First-principles data

crystal  space group  system  functional  remark  result
TiNbAl6  C2/m  -1.2% biaxial strain in the (100) plane  DFT (PBEsol)  -  average DOS within approximately ±0.2 eV of the Fermi level 0.311 states/eV per atom; E_strain 4.619 meV per atom; average in-plane stress (σxx + σyy)/2 (tensile > 0) -3.881 GPa
rhombohedral Ge1 Ni4 Si3  R3  -3.6% biaxial strain in the (0001) plane  r2SCAN meta-GGA  -  average DOS within approximately ±0.2 eV of the Fermi level 0.383 states/eV per atom; E_strain 27.66 meV per atom; average in-plane stress (σxx + σyy)/2 (tensile > 0) -10.88 GPa
orthorhombic Ge2 Nb1 Ta1  Pmm2  -  DFT-LDA  -  average DOS within approximately ±0.2 eV of the Fermi level 0.366 states/eV per atom; average electron speed at the Fermi level 6.451 10⁵ m/s
RbTiSSe  Pmm2  -  DFT (PBE)  -  average DOS within approximately ±0.2 eV of the Fermi level 0.574 states/eV per atom; average electron speed at the Fermi level 1.262 10⁵ m/s; DOS spin polarization near EF 94.09 %; maximum local spin moment 1.183 μB
monoclinic Ag2 Cu3 In1 Sn2  Pm  +2% biaxial strain in the (100) plane, other dimensions held  r2SCAN meta-GGA  -  average DOS within approximately ±0.2 eV of the Fermi level 0.333 states/eV per atom; E_strain 7.013 meV per atom; average in-plane stress (σxx + σyy)/2 (tensile > 0) 3.148 GPa
crednerite (CuMnO₂)  -  -  DFT (PBE)  doubtful  average DOS within approximately ±0.2 eV of the Fermi level 0.085 states/eV per atom; DOS spin polarization near EF 43.48 %
trigonal As1 In3 N1 P1  P3m1  +1.5% uniaxial strain along [0001]  DFT (PBEsol)  -  average DOS within approximately ±0.2 eV of the Fermi level 0.134 states/eV per atom
Y2PCl3  P4/mmm  -  rSCAN  -  average DOS within approximately ±0.2 eV of the Fermi level 0.171 states/eV per atom